According to ωB97M-V/C-PCM//B3LYP-D4, the aqueous cleavage of the Si-Ge bond of Si(OSiH3)3-GeH3 (a cluster model of SiGe under its native oxide) by F⁻ (associative attack at 1 molar etchant, with 3 more water molecules included explicitly) (remark: this method missed its lab check; rough, as its top isn't a saddle; ωB97M-V's barriers for Ge and SiGe are far above those from measured etch rates) has a Gibbs energy barrier at 25 °C (largest rise from the reactants or any minimum reached first) of 50.9 kJ/mol and a log10 of the Eyring rate per bond in s⁻¹ (25 °C, 1 mol/L of etchant) of 3.9.
According to ωB97M-V without VV10//ωB97X-D3(BJ), gaseous CuCl(PH3) (name: chloro(phosphine)copper) (remark: not checked against measurements) has a mean static electronic polarizability of 9.84 Å³.
At the rev-vdW-DF2 level, Ni(cyclo[CCHCHCHCH])Cp adsorbed on Ni-terminated δ-Ni2Si(100) (axes b < a < c) shows a net Bader charge on the adsorbate of -0.76 e, a work function change on adsorption (one adsorbate per 1.57 nm²) of -0.72 eV and a highest harmonic wavenumber of the adsorbate of 3106 cm-1.
At the LAK on r2SCAN geometries level, an O atom (neighbours Zn at 1.98 Å (which has 5 O), Zn at 2.00 Å (4 O), Zn at 2.01 Å (4 O), Zn at 2.01 Å (4 O); 2.49 Å from the defect) at interstitial H (charge 0; as H on metal; nearest metals Zn at 1.8 Å, Zn at 1.8 Å, Zn at 2.7 Å, Zn at 2.9 Å and Zn at 2.9 Å) in a-GaZnO (Ga:Zn = 1:5) (remark: a learned potential made the glass; this form is never the stable one in HSE06) shows a net s spin on the atom (in its PAW sphere) of 0.004 electrons and a net p spin on the atom (in its PAW sphere) of 0.114 electrons.
At the r2SCAN+rVV10 level, anatase TiO2 ((112) film at -3% biaxial strain, space group C2/c) (remark: not checked against measurements) shows a computed band gap of 2.50 eV.
According to r2SCAN on HSE06 geometries, C on Si's site next to a vacancy of Si in diamond cubic Si [Fd-3m] (charge +1, spin 1/2, about C3v symmetry, nucleus: C with 3 Si at 1.91 Å, part of the defect and with the most spin) (remark: sensitive to the k-mesh) has a net spin on the atom (in its Voronoi cell) of 0.510 electrons.
According to DLPNO-CCSD(T)/CBS//B3LYP-D4 plus ωB97M-V/SMD solvation with no outer waters, the exchange reaction C<sub>6</sub>H<sub>6</sub>O<sub>2</sub> + [SiO(OH)<sub>3</sub>]⁻ ⇌ H<sub>2</sub>O + [Si(C<sub>6</sub>H<sub>4</sub>O<sub>2</sub>)(OH)<sub>3</sub>]⁻ in aq. solution (ligand, in any protonation state: catecholate) (remark: not checked against measurements, and ωB97M-V/SMD's mean absolute error on binding constants is 8.1 log units) has a log10 of the equilibrium constant at 25 °C of 6.3.
According to r2SCAN+rVV10, a Cl atom (bonded to Ta; Cl-Ta 2.26 Å) of intact adsorbed TaCl5 on (0001)-oriented crystalline SiO<sub>2</sub> (α-quartz) with 9.7 geminal surface hydroxyls per nm² (areal coverage of 0.70 per square nanometer) has a height above the adsorbate-free surface's top heavy atom of 4.7 Å.
At the r2SCAN-D4//ωB97X-D3(BJ) level, the gas-phase dissociative ionization e⁻ + MgH(OEt) → Mg(OEt) + H⁺ + 2 e⁻ (remark: not checked against measurements) shows a thermochemical threshold energy at 0 K of 16.43 eV.
At the ωB97M-V//ωB97X-D3(BJ) level, gaseous RuI2(CO) (name: carbonyldiiodoruthenium) (remark: not checked against measurements; probably a little low, as the bonds to iodine come out too short) shows a vertical electron affinity of 3.21 eV and an anion vertical detachment energy of 3.42 eV.
At the r2SCAN with semicore states level, a Zn atom (bonded to 4 O at 1.93 to 2.05 Å) in amorphous In-Ga-Zn oxide (In:Ga:Zn = 4:2:3) (defect-free, quenched sample 1) (remark: such values missed their lab check; a learned potential made the glass) shows a quadrupole coupling C_Q of ⁶⁷Zn of -17.6 MHz.
At the DFT-HSE06 level, interstitial H near the interface of Al2O3 on As-terminated In0.5Ga0.5As(001) (depth 1.2 Å in In<sub>0.5</sub>Ga<sub>0.5</sub>As from interface 2, bottom In<sub>0.5</sub>Ga<sub>0.5</sub>As(001) face (As-terminated) in contact with Al<sub>2</sub>O<sub>3</sub>, As coordination 1 at charge +1 and 1 at charge -1) (remark: one site in one model) shows a net spin moment (charge state 0) of 1 μB, a length of the H atom's shortest bond, to As (charge state 0) of 1.57 Å, an intrinsic atomic orbital (IAO) charge of the H atom (charge state 0) of -0.01 e and a largest Hirshfeld spin of one atom, on As (charge state 0) of 0.61 μB.